Q: What does r²SCAN+rVV10 give for Pu2SeS2 [Immm]?
A: The DOS effective mass m_d* of the conduction band is 16 m₀, the conduction-band effective DOS at 300 K is 1.6e+21 per cm³, the ΔE to next CB (same spin) is 0.00 eV, the effective mass of holes is 32 m₀, the m_h* (DOS) is 21 m₀ and the effective density of states in the valence band at 300 K is 2.4e+21 per cm³.

Task: estimate the r²SCAN+rVV10 result for C26H28N6O4S2 [P-1].
Answer: DOS effective mass m_d* of the conduction band 9.1 m₀, conduction-band effective DOS at 300 K 6.9e+20 per cm³, energy difference between the first and second conduction bands 0.02 eV, effective mass of holes 12 m₀, m_h* (DOS) 7.5 m₀ and effective density of states in the valence band at 300 K 5.1e+20 per cm³

Q: What does DFT (r2SCAN) give for RbTlCa2F6 [Fm-3m]?
A: The DOS effective mass m_d* of the conduction band is 2.2 m₀, the conduction-band effective DOS at 300 K is 8.4e+19 per cm³, the energy difference between the first and second conduction bands is 0.81 eV, the effective mass of holes is 2.1 m₀, the m_h* (DOS) is 9.1 m₀ and the effective density of states in the valence band at 300 K is 6.9e+20 per cm³.

Q: What does DFT (r2SCAN) give for LiTaIrAl [F-43m]?
A: The DOS effective mass m_d* of the conduction band is 0.75 m₀, the conduction-band effective DOS at 300 K is 1.6e+19 per cm³, the energy difference between the first and second conduction bands is 1.16 eV, the effective mass of holes is 0.33 m₀, the m_h* (DOS) is 1.1 m₀ and the effective density of states in the valence band at 300 K is 2.7e+19 per cm³.

Q: What does r²SCAN+rVV10 give for Y6PtI10 [P-1]?
A: The DOS effective mass m_d* of the conduction band is 1.5 m₀, the conduction-band effective DOS at 300 K is 4.5e+19 per cm³, the energy difference between the first and second conduction bands is 0.11 eV, the effective mass of holes is 1.7 m₀, the m_h* (DOS) is 2.5 m₀ and the effective density of states in the valence band at 300 K is 9.9e+19 per cm³.

Task: estimate the r²SCAN+rVV10 result for Tl2GaAlS4 [I-4].
Answer: DOS effective mass m_d* of the conduction band 1.1 m₀, conduction-band effective DOS at 300 K 2.8e+19 per cm³, energy difference between the first and second conduction bands 0.52 eV, effective mass of holes 0.62 m₀, m_h* (DOS) 0.95 m₀ and effective density of states in the valence band at 300 K 2.3e+19 per cm³

Task: estimate the r²SCAN+rVV10 result for Tl2TbErSe4 [P2/m].
Answer: DOS effective mass m_d* of the conduction band 2.6 m₀, conduction-band effective DOS at 300 K 1e+20 per cm³, energy difference between the first and second conduction bands 0.00 eV, effective mass of holes 0.28 m₀, m_h* (DOS) 0.31 m₀ and effective density of states in the valence band at 300 K 4.3e+18 per cm³

Task: estimate the DFT (r2SCAN) result for LiAg2CuCl4 [Pmn21].
Answer: DOS effective mass m_d* of the conduction band 0.38 m₀, conduction-band effective DOS at 300 K 5.9e+18 per cm³, energy difference between the first and second conduction bands 1.96 eV, effective mass of holes 9.6 m₀, m_h* (DOS) 8.9 m₀ and effective density of states in the valence band at 300 K 6.6e+20 per cm³

Task: estimate the r²SCAN+rVV10 result for C16H12O5S [P-1].
Answer: DOS effective mass m_d* of the conduction band 12 m₀, conduction-band effective DOS at 300 K 1e+21 per cm³, energy difference between the first and second conduction bands 0.02 eV, effective mass of holes 4.9 m₀, m_h* (DOS) 5.9 m₀ and effective density of states in the valence band at 300 K 3.6e+20 per cm³

Q: What does r²SCAN+rVV10 give for Cs2TlMgCl5 [Immm]?
A: The DOS effective mass m_d* of the conduction band is 1.1 m₀, the conduction-band effective DOS at 300 K is 3.1e+19 per cm³, the energy difference between the first and second conduction bands is 1.06 eV, the effective mass of holes is 2.2 m₀, the m_h* (DOS) is 4.0 m₀ and the effective density of states in the valence band at 300 K is 2e+20 per cm³.

Task: estimate the r²SCAN+rVV10 result for C3H8BrNPd [P21/c].
Answer: DOS effective mass m_d* of the conduction band 2.7 m₀, conduction-band effective DOS at 300 K 1.1e+20 per cm³, energy difference between the first and second conduction bands 0.05 eV, effective mass of holes 17 m₀, m_h* (DOS) 15 m₀ and effective density of states in the valence band at 300 K 1.4e+21 per cm³

Task: estimate the r²SCAN+rVV10 result for SbF5 [C2/c].
Answer: DOS effective mass m_d* of the conduction band 0.83 m₀, conduction-band effective DOS at 300 K 1.9e+19 per cm³, energy difference between the first and second conduction bands 1.86 eV, effective mass of holes 17 m₀, m_h* (DOS) 20 m₀ and effective density of states in the valence band at 300 K 2.2e+21 per cm³

Q: What does r²SCAN+rVV10 give for Ba3CeTh2P6 [C2/m]?
A: The DOS effective mass m_d* of the conduction band is 1.8 m₀, the conduction-band effective DOS at 300 K is 6.1e+19 per cm³, the energy difference between the first and second conduction bands is 0.04 eV, the effective mass of holes is 0.85 m₀, the m_h* (DOS) is 1.7 m₀ and the effective density of states in the valence band at 300 K is 5.5e+19 per cm³.

Task: estimate the r²SCAN+rVV10 result for CsNaLiP [R3m].
Answer: DOS effective mass m_d* of the conduction band 0.20 m₀, conduction-band effective DOS at 300 K 2.3e+18 per cm³, energy difference between the first and second conduction bands 3.39 eV, effective mass of holes 1.3 m₀, m_h* (DOS) 3.3 m₀ and effective density of states in the valence band at 300 K 1.5e+20 per cm³

Task: estimate the DFT (r2SCAN) result for Zn3SnS2F6 [P-3m1].
Answer: DOS effective mass m_d* of the conduction band 0.49 m₀, conduction-band effective DOS at 300 K 8.5e+18 per cm³, energy difference between the first and second conduction bands 2.46 eV, effective mass of holes 8.9 m₀, m_h* (DOS) 18 m₀ and effective density of states in the valence band at 300 K 1.9e+21 per cm³

Task: estimate the DFT (r2SCAN) result for KSiBO4 [P31c].
Answer: DOS effective mass m_d* of the conduction band 0.53 m₀, conduction-band effective DOS at 300 K 9.8e+18 per cm³, energy difference between the first and second conduction bands 1.90 eV, effective mass of holes 2.3 m₀, m_h* (DOS) 4.9 m₀ and effective density of states in the valence band at 300 K 2.7e+20 per cm³

Q: What does r²SCAN+rVV10 give for RbSbTe2 [R-3m]?
A: The DOS effective mass m_d* of the conduction band is 0.24 m₀, the conduction-band effective DOS at 300 K is 3e+18 per cm³, the energy difference between the first and second conduction bands is 0.74 eV, the effective mass of holes is 0.95 m₀, the m_h* (DOS) is 8.1 m₀ and the effective density of states in the valence band at 300 K is 5.7e+20 per cm³.

Q: What does DFT (r2SCAN) give for CsTlZnF4 [P21/m]?
A: The DOS effective mass m_d* of the conduction band is 1.8 m₀, the conduction-band effective DOS at 300 K is 5.9e+19 per cm³, the energy difference between the first and second conduction bands is 0.52 eV, the effective mass of holes is 4.9 m₀, the m_h* (DOS) is 9.6 m₀ and the effective density of states in the valence band at 300 K is 7.5e+20 per cm³.

Q: What does DFT (r2SCAN) give for CdHPO3 [R-3]?
A: The DOS effective mass m_d* of the conduction band is 0.51 m₀, the conduction-band effective DOS at 300 K is 9.1e+18 per cm³, the energy difference between the first and second conduction bands is 1.80 eV, the effective mass of holes is 3.3 m₀, the m_h* (DOS) is 7.4 m₀ and the effective density of states in the valence band at 300 K is 5.1e+20 per cm³.

Q: What does r²SCAN+rVV10 give for Gd2SiCl2 [P-3m1]?
A: The DOS effective mass m_d* of the conduction band is 1.0 m₀, the conduction-band effective DOS at 300 K is 2.6e+19 per cm³, the ΔE to next CB (same spin) is 0.00 eV, the effective mass of holes is 1.3 m₀, the m_h* (DOS) is 2.3 m₀ and the effective density of states in the valence band at 300 K is 8.9e+19 per cm³.

Task: estimate the r²SCAN+U result for Na2AlCrF8 [Cmmm].
Answer: DOS effective mass m_d* of the conduction band 11 m₀, conduction-band effective DOS at 300 K 8.9e+20 per cm³, ΔE to next CB (same spin) 0.78 eV, energy offset to the CBM of the other spin channel 1.12 eV, m_h* (DOS) 23 m₀ and effective density of states in the valence band at 300 K 2.8e+21 per cm³

Q: What does r²SCAN+rVV10 give for Cs2NaAs [P63/mmc]?
A: The DOS effective mass m_d* of the conduction band is 0.19 m₀, the conduction-band effective DOS at 300 K is 2.2e+18 per cm³, the energy difference between the first and second conduction bands is 1.32 eV, the effective mass of holes is 4.1 m₀, the m_h* (DOS) is 9.8 m₀ and the effective density of states in the valence band at 300 K is 7.7e+20 per cm³.

Q: What does DFT (r2SCAN) give for Li2HPO4 [Pmn21]?
A: The DOS effective mass m_d* of the conduction band is 0.57 m₀, the conduction-band effective DOS at 300 K is 1.1e+19 per cm³, the energy difference between the first and second conduction bands is 2.08 eV, the effective mass of holes is 5.1 m₀, the m_h* (DOS) is 5.0 m₀ and the effective density of states in the valence band at 300 K is 2.8e+20 per cm³.

Task: estimate the r²SCAN+rVV10 result for C5H4BaN2O5 [P-1].
Answer: DOS effective mass m_d* of the conduction band 7.2 m₀, conduction-band effective DOS at 300 K 4.9e+20 per cm³, energy difference between the first and second conduction bands 0.17 eV, effective mass of holes 18 m₀, m_h* (DOS) 13 m₀ and effective density of states in the valence band at 300 K 1.2e+21 per cm³